Relaxed structures from a DFT study of these cases:
- bis(ethylcyclopentadienyl)ruthenium adsorbed on a full inhibitor layer of butanethiol (bound by BuSH → C4H9S* + ½ H2; 5.0 per nm²) on Mo(110), with half a layer of O in threefold hollows (2×1)
- the reaction Ru(EtCp)2 → C14H17Ru* + H* (by C-H scission, on the surface's metal atoms; Ru(EtCp)2 = bis(ethylcyclopentadienyl)ruthenium) at a full inhibitor layer of butanethiol (bound by BuSH → C4H9S* + ½ H2; 5.0 per nm²) on Mo(110), with half a layer of O in threefold hollows (2×1)
- the reaction [C4H9S]* + Ru(EtCp)2 → EtCp* + [C4H9S]Ru(EtCp) (Ru(EtCp)2 = bis(ethylcyclopentadienyl)ruthenium) at a full inhibitor layer of butanethiol (bound by BuSH → C4H9S* + ½ H2; 5.0 per nm²) on Mo(110), with half a layer of O in threefold hollows (2×1)
- bis(ethylcyclopentadienyl)ruthenium adsorbed on a full inhibitor layer of butanethiol (bound by BuSH → C4H9S* + ½ H2; 5.0 per nm²), less one molecule per cell, on Mo(110), with half a layer of O in threefold hollows (2×1)
- the reaction Ru(EtCp)2 → C14H17Ru* + H* (by C-H scission, on the surface's metal atoms; Ru(EtCp)2 = bis(ethylcyclopentadienyl)ruthenium) at a full inhibitor layer of butanethiol (bound by BuSH → C4H9S* + ½ H2; 5.0 per nm²), less one molecule per cell, on Mo(110), with half a layer of O in threefold hollows (2×1)
- the reaction [C4H9S]* + Ru(EtCp)2 → EtCp* + [C4H9S]Ru(EtCp) (Ru(EtCp)2 = bis(ethylcyclopentadienyl)ruthenium) at a full inhibitor layer of butanethiol (bound by BuSH → C4H9S* + ½ H2; 5.0 per nm²), less one molecule per cell, on Mo(110), with half a layer of O in threefold hollows (2×1)

They can include metastable forms and reference structures, such as a clean host or a free molecule. Learned potentials proposed many of the starting structures, and made any amorphous part.

A slab (C46H90Mo104O13RuS8), relaxed in r2SCAN+rVV10 with the first 52 atoms held:
262
Lattice="13.7045 0 0 -5.4097 13.2607 0 0 0 32.5" pbc="T T F"
Mo 2.164 0.51 6
Mo 9.016 0.51 6
Mo -0.361 1.53 6
Mo 6.492 1.53 6
Mo 3.967 2.55 6
Mo 10.819 2.55 6
Mo 1.443 3.57 6
Mo 8.295 3.57 6
Mo -1.082 4.59 6
Mo 5.77 4.59 6
Mo 3.246 5.61 6
Mo 10.098 5.61 6
Mo 0.721 6.63 6
Mo 7.573 6.63 6
Mo -1.803 7.65 6
Mo 5.049 7.65 6
Mo 2.525 8.671 6
Mo 9.377 8.671 6
Mo 0 9.691 6
Mo 6.852 9.691 6
Mo -2.525 10.711 6
Mo 4.328 10.711 6
Mo 1.803 11.731 6
Mo 8.655 11.731 6
Mo -0.721 12.751 6
Mo 6.131 12.751 6
Mo 0 0 8.223
Mo 6.852 0 8.223
Mo 4.328 1.02 8.223
Mo 11.18 1.02 8.223
Mo 1.803 2.04 8.223
Mo 8.655 2.04 8.223
Mo -0.721 3.06 8.223
Mo 6.131 3.06 8.223
Mo 3.606 4.08 8.223
Mo 10.459 4.08 8.223
Mo 1.082 5.1 8.223
Mo 7.934 5.1 8.223
Mo -1.443 6.12 8.223
Mo 5.41 6.12 8.223
Mo 2.885 7.14 8.223
Mo 9.737 7.14 8.223
Mo 0.361 8.161 8.223
Mo 7.213 8.161 8.223
Mo -2.164 9.181 8.223
Mo 4.688 9.181 8.223
Mo 2.164 10.201 8.223
Mo 9.016 10.201 8.223
Mo -0.361 11.221 8.223
Mo 6.492 11.221 8.223
Mo -2.885 12.241 8.223
Mo 3.967 12.241 8.223
Mo 2.186 0.492 10.42
Mo 9.036 0.533 10.449
Mo -0.349 1.53 10.429
Mo 1.469 3.541 10.441
Mo 8.325 3.576 10.425
Mo 5.772 4.589 10.417
Mo 3.273 5.613 10.426
Mo 0.731 6.613 10.423
Mo 6.876 9.696 10.426
Mo 4.344 10.717 10.428
Mo 1.822 11.734 10.416
Mo 8.68 11.728 10.432
Mo -0.712 12.735 10.437
Mo 6.514 1.527 10.471
Mo 3.983 2.548 10.471
Mo 10.831 2.557 10.462
Mo -1.06 4.589 10.493
Mo 10.144 5.626 10.483
Mo 7.577 6.623 10.466
Mo -1.804 7.636 10.456
Mo 5.069 7.669 10.458
Mo 2.547 8.67 10.469
Mo 9.384 8.671 10.455
Mo 0.01 9.671 10.458
Mo -2.514 10.703 10.498
Mo 6.153 12.761 10.499
Mo 6.852 0.029 12.64
Mo 1.801 2.052 12.625
Mo 7.902 5.107 12.611
Mo 1.273 5.152 12.648
Mo 0.365 8.244 12.612
Mo 4.866 9.221 12.641
Mo 6.49 11.265 12.643
Mo 0.194 0.019 12.669
Mo 4.329 1.042 12.695
Mo 11.317 1.054 12.721
Mo 8.759 2.045 12.689
Mo -0.701 3.143 12.689
Mo 6.268 3.104 12.667
Mo 3.712 4.089 12.653
Mo 5.381 6.123 12.7
Mo 9.838 7.127 12.659
Mo 2.884 7.181 12.656
Mo 7.274 8.178 12.724
Mo -2.162 9.197 12.706
Mo 2.249 10.258 12.653
Mo -0.181 11.274 12.686
Mo -2.807 12.243 12.688
Mo 3.951 12.271 12.698
Mo 10.445 4.076 12.754
Mo 8.947 10.186 12.752
Mo -1.259 6.175 12.851
O 5.998 1.458 13.809
O 3.344 2.432 13.817
O 0.987 3.491 13.782
O 9.411 5.498 13.825
O 7.021 6.5 13.805
O 4.485 7.599 13.827
O 1.96 8.602 13.772
O -0.509 9.61 13.828
O -3.121 10.63 13.826
O 5.582 12.663 13.809
O 8.377 0.393 13.862
O -1.633 4.475 13.898
O 8.061 11.667 13.851
S 13.003 1.311 14.563
S 5.181 4.488 14.571
S -2.446 7.443 14.584
S 3.703 10.694 14.556
S -1.215 12.562 14.555
S 9.907 2.679 14.732
S 0.544 6.281 14.684
S 8.382 8.861 14.786
H 6.073 9.385 15.352
H 7.63 2.763 15.549
H 2.983 4.159 15.536
H 1.496 10.467 15.509
H 8.442 4.338 15.648
C 8.551 3.269 15.845
H 0.447 4.154 15.808
H -2.716 11.207 15.846
H 6.209 13.05 15.795
C 7.023 9.451 15.883
C 2.414 10.939 15.862
H 2.276 12.022 15.899
C 3.981 4.257 15.967
H 10.834 5.594 16.046
H 9.45 6.695 15.959
C 12.389 0.495 16.103
H 4.528 2.188 16.114
H -0.988 5.117 16.123
C 0.098 5.155 16.069
C 10.531 6.643 16.083
H 7.232 10.504 16.076
C -1.95 11.928 16.134
H 7.21 6.687 16.219
H 8.614 12.376 16.167
H 5.561 7.196 16.373
H 3.677 8.495 16.421
H 4.036 5.182 16.548
H -0.48 10.422 16.493
H -2.418 12.798 16.602
H 6.964 0.977 16.674
H 11.935 1.301 16.686
H 1.967 8.437 16.745
C 4.348 3.034 16.786
C 8.111 13.072 16.846
H 9.458 0.926 16.931
C 6.517 7.176 16.91
C -0.878 11.303 17.008
C 2.917 8.816 17.142
H -0.043 12.002 17.14
H 0.565 0.548 17.164
H 2.351 2.373 17.181
H -3.029 8.42 17.246
C 6.972 8.613 17.154
C 2.862 10.338 17.177
C 8.911 2.977 17.292
H 5.284 3.216 17.326
H 1.805 5.615 17.296
C -2.715 7.373 17.326
C 0.713 5.669 17.358
H -1.621 7.38 17.389
H 9.911 3.378 17.5
H 0.472 6.729 17.498
H 3.836 10.752 17.47
C 8.85 1.492 17.647
H 7.952 8.62 17.649
C 7.43 0.938 17.664
C 3.231 2.674 17.763
H 6.275 9.105 17.847
H 6.777 11.647 17.756
H 8.215 3.535 17.935
H 2.145 10.655 17.945
H 6.06 5.338 17.969
H 2.013 13.157 17.991
H 9.121 10.799 18.09
C 7.582 12.322 18.068
H 4.072 0.72 18.176
C 6.386 6.358 18.188
H -2.278 10.225 18.229
H 2.933 3.562 18.333
H 6.798 1.505 18.353
H 0.431 3.81 18.387
C -1.425 10.894 18.373
H 9.303 6.737 18.484
H 3.278 7.135 18.475
C 3.191 8.223 18.515
H 9.308 1.344 18.629
C 0.223 4.872 18.559
H -0.869 4.958 18.627
C 10.392 6.763 18.59
C 3.639 1.563 18.721
H 10.71 5.718 18.683
H 7.339 6.285 18.719
H 0.028 9.325 18.729
C 8.676 11.533 18.768
H 7.131 13.031 18.764
H 5.663 6.799 18.877
H 4.122 8.616 18.934
H -1.814 11.776 18.892
H 11.772 2.574 19.145
H -4.228 12.197 19.105
H 2.388 8.466 19.216
C -0.377 10.207 19.236
H 2.788 1.189 19.296
H 4.395 1.912 19.429
H 0.459 10.879 19.448
H 8.294 11 19.643
H 1.941 5.22 19.84
C -2.933 7.544 19.841
H -3.239 8.59 19.752
C 12.123 1.938 19.945
C 0.853 5.329 19.866
H -1.851 7.529 19.999
H 0.595 2.448 20.075
H 0.639 6.386 20.052
H -0.794 9.883 20.191
H 9.443 3.291 20.288
C -0.24 1.867 20.435
H 10.289 0.792 20.548
H 7.829 3.944 20.621
H 9.232 5.007 20.628
C 11.339 0.997 20.684
H 0.473 4.75 20.709
H 10.294 7.138 20.735
C 8.885 4.007 20.894
C -0.184 0.89 21.479
H 11.488 5.298 21.549
C 12.201 0.355 21.625
H 2.37 2.059 21.621
H -3.863 12.939 21.622
Ru 12.121 2.493 22.043
C 1.038 0.447 22.219
C 11.565 4.576 22.348
H 6.504 12.846 22.326
C 9.081 3.721 22.378
C 2.016 1.573 22.532
H 8.652 2.747 22.627
C 10.51 3.734 22.827
H 8.523 4.46 22.966
H -0.002 4.783 22.986
H 2.889 1.194 23.065
H 1.533 2.335 23.148
C -0.959 4.298 23.104
H -4.683 13.217 23.145
C 11.057 2.936 23.884
C -1.273 3.283 24.056
H 10.509 2.206 24.46
H -0.597 2.865 24.786

A slab (C46H90Mo104O13RuS8), relaxed in r2SCAN+rVV10 with the first 52 atoms held:
262
Lattice="13.7045 0 0 -5.4097 13.2607 0 0 0 32.5" pbc="T T F"
Mo 2.164 0.51 6
Mo 9.016 0.51 6
Mo -0.361 1.53 6
Mo 6.492 1.53 6
Mo 3.967 2.55 6
Mo 10.819 2.55 6
Mo 1.443 3.57 6
Mo 8.295 3.57 6
Mo -1.082 4.59 6
Mo 5.77 4.59 6
Mo 3.246 5.61 6
Mo 10.098 5.61 6
Mo 0.721 6.63 6
Mo 7.573 6.63 6
Mo -1.803 7.65 6
Mo 5.049 7.65 6
Mo 2.525 8.671 6
Mo 9.377 8.671 6
Mo 0 9.691 6
Mo 6.852 9.691 6
Mo -2.525 10.711 6
Mo 4.328 10.711 6
Mo 1.803 11.731 6
Mo 8.655 11.731 6
Mo -0.721 12.751 6
Mo 6.131 12.751 6
Mo 0 0 8.223
Mo 6.852 0 8.223
Mo 4.328 1.02 8.223
Mo 11.18 1.02 8.223
Mo 1.803 2.04 8.223
Mo 8.655 2.04 8.223
Mo -0.721 3.06 8.223
Mo 6.131 3.06 8.223
Mo 3.606 4.08 8.223
Mo 10.459 4.08 8.223
Mo 1.082 5.1 8.223
Mo 7.934 5.1 8.223
Mo -1.443 6.12 8.223
Mo 5.41 6.12 8.223
Mo 2.885 7.14 8.223
Mo 9.737 7.14 8.223
Mo 0.361 8.161 8.223
Mo 7.213 8.161 8.223
Mo -2.164 9.181 8.223
Mo 4.688 9.181 8.223
Mo 2.164 10.201 8.223
Mo 9.016 10.201 8.223
Mo -0.361 11.221 8.223
Mo 6.492 11.221 8.223
Mo -2.885 12.241 8.223
Mo 3.967 12.241 8.223
Mo 2.186 0.492 10.42
Mo 9.037 0.532 10.449
Mo -0.348 1.53 10.428
Mo 1.469 3.541 10.44
Mo 8.325 3.576 10.426
Mo 5.773 4.589 10.417
Mo 3.273 5.613 10.426
Mo 0.732 6.613 10.423
Mo 6.876 9.696 10.426
Mo 4.344 10.717 10.428
Mo 1.822 11.734 10.415
Mo 8.68 11.728 10.432
Mo -0.712 12.736 10.436
Mo 6.514 1.527 10.47
Mo 3.984 2.547 10.471
Mo 10.831 2.557 10.463
Mo -1.06 4.588 10.494
Mo 10.144 5.627 10.484
Mo 7.578 6.623 10.467
Mo -1.804 7.636 10.456
Mo 5.069 7.669 10.458
Mo 2.547 8.67 10.47
Mo 9.384 8.672 10.455
Mo 0.01 9.671 10.457
Mo -2.514 10.704 10.497
Mo 6.154 12.762 10.499
Mo 6.852 0.029 12.639
Mo 1.8 2.053 12.625
Mo 7.904 5.11 12.613
Mo 1.274 5.154 12.649
Mo 0.365 8.245 12.611
Mo 4.866 9.223 12.64
Mo 6.491 11.267 12.642
Mo 0.193 0.021 12.67
Mo 4.33 1.042 12.693
Mo 11.32 1.057 12.721
Mo 8.754 2.047 12.692
Mo -0.702 3.146 12.688
Mo 6.271 3.105 12.668
Mo 3.711 4.09 12.652
Mo 5.381 6.125 12.698
Mo 9.838 7.128 12.659
Mo 2.884 7.182 12.656
Mo 7.273 8.179 12.723
Mo -2.162 9.198 12.706
Mo 2.249 10.259 12.654
Mo -0.182 11.275 12.686
Mo -2.806 12.244 12.688
Mo 3.952 12.273 12.697
Mo 10.446 4.077 12.757
Mo 8.947 10.187 12.751
Mo -1.258 6.176 12.852
O 5.998 1.458 13.809
O 3.344 2.432 13.816
O 0.987 3.49 13.782
O 9.411 5.5 13.83
O 7.018 6.501 13.804
O 4.486 7.601 13.826
O 1.96 8.604 13.773
O -0.508 9.611 13.829
O -3.121 10.631 13.826
O 5.582 12.665 13.807
O 8.377 0.394 13.861
O -1.631 4.476 13.9
O 8.061 11.667 13.852
S 13.005 1.311 14.568
S 5.186 4.486 14.568
S -2.443 7.447 14.579
S 3.706 10.694 14.552
S -1.212 12.562 14.556
S 9.91 2.674 14.727
S 0.544 6.28 14.688
S 8.388 8.855 14.78
H 6.079 9.365 15.372
H 3.001 4.126 15.547
H 1.504 10.475 15.519
H 7.651 2.785 15.589
H 8.489 4.346 15.69
H 0.442 4.145 15.8
H -2.71 11.201 15.848
H 6.21 13.038 15.787
C 8.585 3.273 15.873
C 7.036 9.434 15.892
C 2.429 10.934 15.87
H 2.3 12.018 15.924
C 4.001 4.232 15.971
H 10.842 5.602 16.045
H 9.465 6.713 15.979
C 12.386 0.485 16.101
H 4.578 2.17 16.096
H -0.981 5.12 16.139
C 0.106 5.148 16.071
C 10.547 6.653 16.087
H 7.243 10.487 16.086
C -1.946 11.925 16.135
H 7.172 6.675 16.186
H 8.615 12.37 16.167
H 5.539 7.204 16.434
H 3.67 8.479 16.358
H -0.475 10.421 16.505
H 4.051 5.153 16.559
H -2.418 12.794 16.601
H 6.966 1.011 16.747
H 11.927 1.286 16.685
H 1.973 8.418 16.737
C 4.388 3.007 16.776
C 8.106 13.061 16.847
H 9.467 0.903 16.894
C 6.522 7.163 16.919
C -0.872 11.308 17.011
C 2.935 8.789 17.11
H -0.036 12.008 17.132
H 0.555 0.538 17.174
H 2.407 2.3 17.171
C 7.007 8.59 17.16
C 2.885 10.311 17.172
C 8.976 2.958 17.307
H 5.324 3.197 17.315
H 1.834 5.599 17.269
C -2.671 7.379 17.322
H -2.986 8.427 17.252
C 0.743 5.648 17.354
H -1.576 7.387 17.358
H 9.987 3.341 17.493
H 0.502 6.705 17.514
H 3.864 10.715 17.46
C 8.903 1.469 17.644
H 8.002 8.578 17.623
C 7.474 0.941 17.714
H 6.768 11.629 17.741
C 3.28 2.621 17.753
H 6.341 9.088 17.879
H 8.307 3.517 17.976
H 6.066 5.323 17.976
H 2.179 10.618 17.953
H 2.051 13.152 18.018
H 9.112 10.78 18.081
C 7.571 12.303 18.061
H 4.176 0.692 18.163
C 6.446 6.326 18.189
H 2.962 3.502 18.324
H -2.258 10.234 18.253
H 6.886 1.504 18.444
H 0.491 3.775 18.367
H 3.351 7.086 18.398
C -1.414 10.917 18.383
H 9.378 6.753 18.53
C 3.256 8.171 18.461
H 9.402 1.295 18.602
C 0.284 4.834 18.557
C 10.469 6.766 18.599
C 3.715 1.518 18.709
H -0.806 4.915 18.653
H 10.779 5.716 18.673
H 7.429 6.206 18.651
H 0.055 9.372 18.782
C 8.663 11.511 18.761
H 7.116 13.007 18.76
H 5.789 6.78 18.934
H 4.196 8.564 18.858
H -1.816 11.804 18.884
H -4.242 12.175 19.103
H 11.871 2.553 19.16
H 2.474 8.394 19.193
H 2.872 1.117 19.278
C -0.357 10.266 19.262
H 4.456 1.888 19.423
H 0.472 10.953 19.451
H 8.278 10.974 19.631
H 2.034 5.185 19.792
C -2.807 7.531 19.843
H -3.109 8.58 19.775
C 0.946 5.279 19.853
C 12.218 1.918 19.962
H -1.72 7.509 19.964
H 0.7 2.385 20.064
H 0.724 6.329 20.063
H -0.768 9.968 20.228
H 9.554 3.274 20.34
C -0.142 1.823 20.438
H 10.368 0.81 20.586
H 9.386 5.001 20.648
C 11.424 0.996 20.712
H 7.96 3.97 20.683
H 0.598 4.68 20.696
H 10.449 7.121 20.75
C 9.021 4.015 20.939
C -0.095 0.85 21.486
C 12.282 0.341 21.647
H 2.475 1.975 21.602
H -2.06 5.297 21.551
H -3.796 12.865 21.622
Ru 12.249 2.484 22.059
C 1.124 0.386 22.218
C 9.234 3.756 22.426
C 11.726 4.578 22.353
H 6.577 12.84 22.352
C 2.125 1.495 22.518
H 8.791 2.794 22.701
C 10.668 3.754 22.856
H 2.998 1.102 23.04
H 8.695 4.516 23.006
H 0.168 4.77 22.962
H 1.662 2.265 23.139
C -0.791 4.294 23.095
H -4.6 13.168 23.149
C 11.22 2.962 23.914
C -1.104 3.294 24.062
H 10.671 2.247 24.508
H -0.425 2.881 24.791

A slab (C32H72Mo104O13S8), relaxed in r2SCAN+rVV10 with the first 52 atoms held:
229
Lattice="13.7045 0 0 -5.4097 13.2607 0 0 0 27.5" pbc="T T F"
Mo 2.164 0.51 6
Mo 9.016 0.51 6
Mo -0.361 1.53 6
Mo 6.492 1.53 6
Mo 3.967 2.55 6
Mo 10.819 2.55 6
Mo 1.443 3.57 6
Mo 8.295 3.57 6
Mo -1.082 4.59 6
Mo 5.77 4.59 6
Mo 3.246 5.61 6
Mo 10.098 5.61 6
Mo 0.721 6.63 6
Mo 7.573 6.63 6
Mo -1.803 7.65 6
Mo 5.049 7.65 6
Mo 2.525 8.671 6
Mo 9.377 8.671 6
Mo 0 9.691 6
Mo 6.852 9.691 6
Mo -2.525 10.711 6
Mo 4.328 10.711 6
Mo 1.803 11.731 6
Mo 8.655 11.731 6
Mo -0.721 12.751 6
Mo 6.131 12.751 6
Mo 0 0 8.223
Mo 6.852 0 8.223
Mo 4.328 1.02 8.223
Mo 11.18 1.02 8.223
Mo 1.803 2.04 8.223
Mo 8.655 2.04 8.223
Mo -0.721 3.06 8.223
Mo 6.131 3.06 8.223
Mo 3.606 4.08 8.223
Mo 10.459 4.08 8.223
Mo 1.082 5.1 8.223
Mo 7.934 5.1 8.223
Mo -1.443 6.12 8.223
Mo 5.41 6.12 8.223
Mo 2.885 7.14 8.223
Mo 9.737 7.14 8.223
Mo 0.361 8.161 8.223
Mo 7.213 8.161 8.223
Mo -2.164 9.181 8.223
Mo 4.688 9.181 8.223
Mo 2.164 10.201 8.223
Mo 9.016 10.201 8.223
Mo -0.361 11.221 8.223
Mo 6.492 11.221 8.223
Mo -2.885 12.241 8.223
Mo 3.967 12.241 8.223
Mo 2.192 0.505 10.414
Mo -0.351 1.533 10.418
Mo 1.468 3.549 10.438
Mo 8.325 3.566 10.433
Mo 5.782 4.578 10.413
Mo 3.266 5.61 10.423
Mo 0.728 6.623 10.423
Mo 5.076 7.64 10.443
Mo 6.873 9.69 10.438
Mo 4.346 10.704 10.428
Mo 1.816 11.722 10.412
Mo 8.68 11.727 10.43
Mo -0.709 12.743 10.433
Mo 9.036 0.508 10.474
Mo 6.515 1.519 10.467
Mo 3.99 2.559 10.455
Mo 10.824 2.557 10.466
Mo -1.062 4.592 10.49
Mo 10.142 5.629 10.491
Mo 7.583 6.617 10.468
Mo -1.807 7.644 10.461
Mo 2.56 8.673 10.481
Mo 9.39 8.678 10.462
Mo 0.009 9.691 10.478
Mo -2.525 10.72 10.475
Mo 6.163 12.759 10.492
Mo 6.847 0.018 12.64
Mo 1.796 2.053 12.606
Mo 3.717 4.077 12.643
Mo 7.897 5.125 12.629
Mo 2.892 7.18 12.642
Mo 0.385 8.242 12.603
Mo 6.493 11.277 12.646
Mo 3.949 12.302 12.644
Mo 0.187 0.018 12.654
Mo 4.34 1.026 12.704
Mo 11.323 1.067 12.699
Mo 8.736 2.074 12.724
Mo -0.709 3.15 12.675
Mo 6.264 3.105 12.68
Mo 1.27 5.155 12.66
Mo 5.377 6.137 12.676
Mo 9.808 7.126 12.657
Mo 7.26 8.191 12.728
Mo -2.155 9.195 12.737
Mo 4.859 9.254 12.676
Mo 2.269 10.262 12.71
Mo -0.186 11.263 12.664
Mo -2.8 12.232 12.67
Mo 10.433 4.084 12.772
Mo 8.963 10.194 12.76
Mo -1.239 6.178 12.856
O 8.402 0.374 13.837
O 6.014 1.452 13.817
O 3.32 2.422 13.805
O 0.976 3.479 13.775
O 6.988 6.505 13.82
O 4.485 7.573 13.822
O 1.952 8.574 13.784
O -0.476 9.636 13.817
O 5.552 12.666 13.791
O -1.635 4.473 13.893
O 9.409 5.518 13.856
O -3.115 10.653 13.856
O 8.071 11.679 13.854
S 12.976 1.303 14.541
S -2.415 7.524 14.469
S 5.192 4.405 14.581
S 3.847 10.46 14.596
S -1.35 12.731 14.582
S 0.543 6.249 14.723
S 9.883 2.705 14.762
S 8.358 8.871 14.779
H 8.18 4.266 15.432
H 6.642 10.451 15.466
H 2.339 0.723 15.66
H 3.111 3.899 15.709
H 3.371 8.383 15.706
H -3.355 12.229 15.82
H 11.277 0.27 15.907
C 8.617 3.39 15.912
H 0.644 4.162 15.919
H 6.276 8.774 15.923
C 7.059 9.537 15.896
C -2.609 13.023 15.912
H 7.845 2.622 16.018
C 4.158 3.798 16
H -0.972 4.839 15.964
C 3.409 9.417 16.049
C 12.336 0.473 16.061
H 4.386 2.732 16.077
C 0.085 5.088 16.077
H 7.464 12.782 16.114
C -2.808 7.3 16.243
H 1.269 9.523 16.17
H 9.852 6.991 16.272
H -2.173 6.48 16.586
H -3.214 9.366 16.617
H 4.273 9.546 16.705
H 7.388 5.803 16.832
H -1.529 8.933 16.813
C 2.138 9.838 16.757
H 2.09 10.929 16.844
C -2.551 8.587 17.007
H 12.082 2.324 17.108
H 10.075 4.447 17.077
H 4.232 5.618 17.137
C 9.254 3.741 17.248
H 8.361 10.61 17.224
H 4.292 0.486 17.283
C 12.595 1.367 17.256
H -0.04 1.596 17.326
C 4.485 4.558 17.265
C 7.636 9.788 17.278
C -1.964 13.05 17.286
C 0.397 5.736 17.415
H 5.559 4.518 17.451
H 1.48 5.878 17.515
H -0.041 6.741 17.458
H -1.553 12.062 17.52
H 8.192 8.903 17.608
H 9.698 2.84 17.684
C 7.788 5.75 17.848
H 8.628 6.444 17.904
H 6.003 11 17.992
H 2.077 1.215 18.125
H 2.229 8.127 18.063
C 8.246 4.346 18.229
C 2.106 9.213 18.152
H 7.384 3.672 18.308
H 2.665 4.013 18.287
H 5.837 9.287 18.338
C 6.56 10.111 18.31
H -3.842 12.81 18.316
C 2.443 0.209 18.359
H -0.034 9.097 18.375
H 11.054 0.49 18.472
H 0.278 3.887 18.51
C 3.745 3.985 18.47
H -1.215 4.796 18.48
H 7.014 6.116 18.528
C -2.779 8.396 18.505
C 12.124 0.716 18.552
H 4.008 2.926 18.579
C -0.127 4.903 18.579
H 9.961 7.904 18.667
H 2.969 9.575 18.723
H 7.22 13.013 18.67
H -2.021 7.711 18.905
C 0.822 9.521 18.902
H -3.53 10.386 18.896
H 0.662 10.6 18.978
H 8.696 4.376 19.227
H -1.796 10.216 19.16
C -2.757 9.711 19.271
H 11.87 2.547 19.688
H 3.818 5.792 19.667
C 7.138 10.321 19.703
H 7.868 11.135 19.713
C 3.039 0.194 19.76
H 3.902 0.862 19.823
C 12.384 1.586 19.774
C 4.078 4.733 19.754
H -0.253 1.793 19.884
C 0.216 5.507 19.933
H 0.829 9.109 19.914
H 5.148 4.675 19.97
H -0.205 6.512 20.031
H 7.653 9.42 20.048
H -2.033 12.453 20.032
H 1.298 5.593 20.058
H -2.935 9.56 20.338
H 6.36 10.563 20.429
H 2.312 0.518 20.508
H 3.541 4.325 20.612
H 12.041 1.101 20.69
H -0.17 4.9 20.754
